{"formula": "Fe5Co2Ni5", "sg": "C2/m", "case": "+3.38% shear deformation between [010] and [001]", "xc": "HSEsol", "calculated electronic band gap [eV]": 0.00}
{"formula": "ordered Mg0.5Zn0.5In", "sg": "R-3m", "xc": "HSE06 hybrid DFT", "remark": "doubtful: the k-mesh, or the interpolation on it, may be too coarse", "density of states within about 0.2 eV of the Fermi energy [states/eV per atom]": 0.318, "Fermi velocity averaged over the Fermi surface [10⁵ m/s]": 11.55}
{"formula": "Na4TeO5", "sg": "I4", "xc": "r2SCAN meta-GGA", "calculated density [g/cm^3]": 3.935, "⟨d_NN⟩ [angstrom]": 2.059, "unit cell dimension a [angstrom]": 7.235, "c [angstrom]": 4.830, "mean distance between the sodium site and the 6 closest atoms [angstrom]": 2.424}
{"formula": "IrTl2BiO8", "sg": "Cmmm", "xc": "GGA-PBEsol", "total magnetic moment per atom [μB/atom]": 0.10}
{"formula": "Co2NiCu", "sg": "P21/m", "case": "+1.5% uniaxial strain along [100]", "xc": "HSE06 hybrid DFT", "remark": "doubtful: the run may have ended in a false, metastable or unconverged electronic or spin state", "total magnetic moment per atom [μB/atom]": 1.18}
{"formula": "CoPd3", "sg": "R-3m", "case": "under an applied pressure of 5 GPa", "xc": "OFR2", "density of states within about 0.2 eV of the Fermi energy [states/eV per atom]": 0.981, "Fermi velocity averaged over the Fermi surface [10⁵ m/s]": 3.786, "spin polarization around the Fermi energy [%]": -45.47, "max. atomic spin moment m_s [μB]": 2.039, "experimental value": "CoPd3 (phase not stated) at ambient pressure: ordered moment 2 μB (for Co, neutron diffraction)"}
{"formula": "SrO", "sg": "P63/mmc", "xc": "SCAN", "strong optical absorption onset E_onset at 10 μm⁻¹ [eV]": 4.233, "spectral reflectance at 589 nm [%]": 10.84, "n(589 nm)": 1.982, "extinction coefficient k at 589 nm": 0.000, "n(193 nm)": 1.765, "extinction coefficient k at 193 nm": 0.928, "experimental value": "SrO (Fm-3m): refractive index 1.87 (average index)"}
{"formula": "HfIrIn5", "sg": "P4/mmm", "xc": "MS-PBEl", "density of states within about 0.2 eV of the Fermi energy [states/eV per atom]": 0.434}
{"formula": "LaBi", "sg": "P4/mmm", "case": "under an applied pressure of 6 GPa", "xc": "WC", "density of states within about 0.2 eV of the Fermi energy [states/eV per atom]": 0.475}
{"formula": "Pu2O2Se", "sg": "P-3m1", "xc": "GGA-PBEsol", "total magnetic moment per atom [μB/atom]": 2.00}
{"formula": "Ga4AlB3P8", "sg": "Pmm2", "xc": "r²SCAN+D4", "remark": "doubtful: it includes the strain energy of another functional's geometry", "enthalpy of formation [eV per atom]": -0.33}
{"formula": "Ru2Ir9Co", "sg": "P4/mmm", "case": "+0.5% isotropic strain within the (100) plane", "xc": "SevenNet-l3i5 (machine-learned potential)", "E_strained − E_unstrained [meV per atom]": 0.785, "half-trace of the in-plane stress tensor (compression negative) [GPa]": 1.719}
{"formula": "Pt3S2Se2Te2", "sg": "P3m1", "xc": "LAK", "remark": "doubtful: the k-mesh, or the interpolation on it, may be too coarse", "density of states within about 0.2 eV of the Fermi energy [states/eV per atom]": 0.176}
{"formula": "VHf2NbO8", "sg": "Cmm2", "xc": "r2SCAN meta-GGA", "total magnetic moment per atom [μB/atom]": 0.17}
{"formula": "Pd5Al", "sg": "Pmmn", "xc": "GGA-PBEsol", "enthalpy of formation [eV per atom]": -0.44}
{"formula": "Co4Rh", "sg": "I4/m", "xc": "vdW-DF2", "density of states within about 0.2 eV of the Fermi energy [states/eV per atom]": 1.325, "spin polarization around the Fermi energy [%]": -73.94, "max. atomic spin moment m_s [μB]": 1.754, "spin-orbit-induced magnetic anisotropy energy (positive for an easy axis) [meV per atom]": -0.017, "MCA energy density (+ easy axis, − easy plane) [MJ/m³]": -0.218, "orbital magnetic moment of the most magnetic element [μB]": 0.092}
{"formula": "LaNi2S4", "sg": "I41/a", "case": "in the ferromagnetic phase", "xc": "HSE06 hybrid DFT", "calculated electronic band gap [eV]": 0.00}
{"formula": "SiCl4", "sg": "I-43m", "xc": "M06-2X", "calculated electronic band gap [eV]": 9.72}
{"formula": "SnPt3S8", "sg": "C2/m", "case": "biaxially strained by +2.4% in the (100) plane, cell otherwise fixed", "xc": "r²SCAN+rVV10", "remark": "doubtful", "CBM effective mass [m₀]": 0.44}
{"formula": "La3Rh4Sn4", "sg": "Immm", "xc": "r2SCAN meta-GGA", "density of states within about 0.4 eV of the Fermi energy [states/eV per atom]": 0.590}
{"formula": "NaCuSe", "sg": "Cmme", "xc": "GGA-PBEsol", "transverse wave speed c_T in a polycrystalline solid [km/s]": 1.297, "Debye temperature from elastic constants [K]": 150.4}
{"formula": "BaAu4Sn", "sg": "F-43m", "xc": "HSE06 hybrid DFT", "calculated electronic band gap [eV]": 0.00}
{"formula": "MgTiRh4Zn2", "sg": "P4/mmm", "case": "+2.4% shear deformation between [100] and [001]", "xc": "r2SCAN meta-GGA", "⟨d_NN⟩ [angstrom]": 2.582, "smallest first-neighbour distance of titanium [angstrom]": 2.572, "longest center-to-vertex distance in the Ti coordination polyhedron [angstrom]": 2.637}
{"formula": "CuAuLi8", "sg": "I41/a", "case": "-1% isotropic strain within the (001) plane", "xc": "HSE12s", "calculated electronic band gap [eV]": 0.00}